{"compound": "C₁₁H₁₁BrO₂S", "space_group": "Cc, monoclinic", "method": "r2SCAN+rVV10", "mean atoms-in-molecules (AIM) basin volume for C [Å3]": 10.1, "mean atoms-in-molecules (AIM) basin volume for H [Å3]": 6.4, "mean atoms-in-molecules (AIM) basin volume for O [Å3]": 16.5, "mean atoms-in-molecules (AIM) basin volume for S [Å3]": 16.0, "mean atoms-in-molecules (AIM) basin volume for Br [Å3]": 35.7}
{"compound": "ScZrNi₄Ga₂", "space_group": "P6̄m2, hexagonal", "method": "r2SCAN", "minimum Ni–Ga interatomic distance [Å]": 2.42, "minimum Zr–Ni interatomic distance [Å]": 2.66, "minimum Sc–Ni interatomic distance [Å]": 2.70}
{"compound": "FrNa₂NbO₄", "space_group": "I4̄2m, tetragonal", "method": "r2SCAN", "ab-plane hole mass [m₀]": 2.4, "hole effective mass along the c axis [m₀]": 3.2}
{"compound": "V₂FeNiIr₂Al₂", "space_group": "P4̄m2, tetragonal", "method": "r2SCAN", "V 3d electron count per atom (filled states)": 3.9, "mean energy of the filled vanadium 3d states measured from the Fermi level [eV]": -2.64, "Fe 3d electron count per atom (filled states)": 6.9, "mean energy of the filled iron 3d states measured from the Fermi level [eV]": -2.34, "Ni 3d electron count per atom (filled states)": 8.8, "mean energy of the filled nickel 3d states measured from the Fermi level [eV]": -2.51}
{"compound": "AgMnF₄", "space_group": "I4₁md, tetragonal", "method": "r2SCAN+U", "mean atomic volume [Å^3/atom]": 14}
{"compound": "Ag2NiF5", "space_group": "Pbam", "method": "r2SCAN+U", "elastic shear modulus [GPa]": 22.2, "Young's modulus [GPa]": 60.5, "Poisson coefficient": 0.37, "D_calc [g/cm³]": 6.35, "bulk modulus B [GPa]": 68.4, "universal anisotropy factor A_U": 1.0}
{"compound": "Mo₃Mn₃B₈", "space_group": "Pmm2, orthorhombic", "method": "r2SCAN", "remark": "metallic, and in good metals electrons carry most of the heat", "bulk-to-shear modulus ratio": 1.35, "longitudinal elastic wave velocity (v_l) [km/s]": 8.57, "shear wave velocity [km/s]": 5.23, "mean sound velocity v_m [km/s]": 5.78, "θ_D [K]": 831, "minimum lattice contribution to the thermal conductivity [W m⁻¹ K⁻¹]": 2.5}
{"compound": "LiRuTeO₆", "space_group": "P4₂nm, tetragonal", "method": "r2SCAN", "electron effective mass for density of states calculations [m₀]": 1.7, "effective conduction band density of states (300 K) [cm⁻³]": 5.5e+19, "energy separation to the next conduction band of the same spin [eV]": 0.21, "effective mass of holes [m₀]": 5.1, "m_h* (DOS) [m₀]": 9.2, "effective density of states at the valence band edge at 300 K [cm⁻³]": 7e+20}
{"compound": "Sr₂Pb₂ErCu₃O₈", "space_group": "P4/mmm, tetragonal", "method": "HSE06", "remark": "4f moments left out", "magnitude of the largest Cu magnetic moment within atomic spheres [μ_B]": 0.67}
{"compound": "CaCuZnAl", "space_group": "R3m, rhombohedral", "method": "r2SCAN", "ε_2 at 3 eV excluding the intraband (Drude) term": 6.2, "ε_2 at 5 eV excluding the intraband (Drude) term": 5.8}
{"compound": "Mn₉Fe₄O₂₄", "space_group": "Cm, monoclinic", "method": "r2SCAN+U", "Mn 3d electron count per atom (filled states)": 4.8, "mean energy of the filled manganese 3d states measured from the valence band edge [eV]": -4.50, "Fe 3d electron count per atom (filled states)": 5.7, "mean energy of the filled iron 3d states measured from the valence band edge [eV]": -5.82, "O 2p electron count per atom (filled states)": 4.9, "mean energy of the filled oxygen 2p states measured from the valence band edge [eV]": -3.43}
{"compound": "FePd₂Cu₅", "space_group": "Pbam, orthorhombic", "method": "r2SCAN", "V_zz at the Fe nucleus [×10²¹ V/m²]": 3.52, "EFG asymmetry parameter η at the Fe site": 0.02, "V_zz at the Pd nucleus [×10²¹ V/m²]": -1.40, "EFG asymmetry parameter η at the Pd site": 0.54, "absolute value of the nuclear quadrupole coupling constant of palladium [MHz]": 22.3, "highest ν_NQR(Pd) [MHz]": 6.36}
{"compound": "Ca3PtIn3Si2", "space_group": "P-62m", "method": "r2SCAN", "E_form [eV atom⁻¹]": -0.7}
{"compound": "CaFe2Si3", "space_group": "Cmcm", "method": "r2SCAN+SOC", "magnetocrystalline anisotropy K [MJ/m³]": 0.072, "MCA energy [meV per magnetic atom]": 0.020}
{"compound": "Mn3Te4", "space_group": "C2/m", "method": "r2SCAN", "mean atoms-in-molecules (AIM) basin volume for Mn [Å3]": 13.4, "mean atoms-in-molecules (AIM) basin volume for Te [Å3]": 35.9}
{"compound": "SnMo₅O₈", "space_group": "P2₁/c, monoclinic", "method": "r2SCAN+U", "O 2p electron count per atom (filled states)": 4.9, "mean energy of the filled oxygen 2p states measured from the valence band edge [eV]": -4.35}
{"compound": "Ta5S8", "space_group": "C2/m", "method": "r2SCAN+rVV10", "E_form [eV atom⁻¹]": -1.2}
{"compound": "Mn₂₃C₆", "space_group": "Fm3̄m, cubic", "method": "r2SCAN", "orbital-resolved DOS at E_F for Mn 3d (eV⁻¹ per Mn atom)": 0.42, "orbital-resolved DOS at E_F for C 2p (eV⁻¹ per C atom)": 0.064}
{"compound": "ordered Rb₀.₅Li₀.₅CeS₂", "space_group": "Cmcm, orthorhombic", "method": "r2SCAN+rVV10", "hole eff. mass (a direction) [m₀]": 26}
{"compound": "Ti₃Nb₂", "space_group": "I4/mmm, tetragonal", "method": "r2SCAN", "V_zz at the Nb nucleus [×10²¹ V/m²]": 2.78, "EFG asymmetry parameter η at the Nb site": 0.56, "absolute value of the nuclear quadrupole coupling constant of niobium [MHz]": 21.5, "highest ν_NQR(Nb) [MHz]": 3.49}
{"compound": "Rb₃CeSm₃S₈", "space_group": "R3̄m, rhombohedral", "method": "r2SCAN+rVV10", "V_zz at the Rb nucleus [×10²¹ V/m²]": -5.53, "EFG asymmetry parameter η at the Rb site": 0.37, "absolute value of the nuclear quadrupole coupling constant of rubidium [MHz]": 17.8, "highest ν_NQR(Rb) [MHz]": 9.12, "V_zz at the Ce nucleus [×10²¹ V/m²]": 7.40, "EFG asymmetry parameter η at the Ce site": 0.00}
{"compound": "TaTe₄I", "space_group": "P1̄, triclinic", "method": "r2SCAN+rVV10", "elastic shear modulus [GPa]": 10.4, "Young's modulus [GPa]": 26.9, "Poisson coefficient": 0.29, "D_calc [g/cm³]": 6.93, "bulk modulus B [GPa]": 19.1, "universal anisotropy factor A_U": 6.3}
{"compound": "C10H18O7", "space_group": "P21", "method": "r2SCAN+rVV10", "energy above the hull (EAH) [meV per atom]": 193, "cohesive energy E_c [eV atom⁻¹]": 4.46, "D_calc [g/cm³]": 1.46}
{"compound": "ZrSnTe4", "space_group": "Cmc21", "method": "r2SCAN+rVV10", "m_h* (DOS) [m₀]": 0.63, "effective density of states at the valence band edge at 300 K [cm⁻³]": 1.2e+19, "energy separation between the two highest valence bands [eV]": 0.34}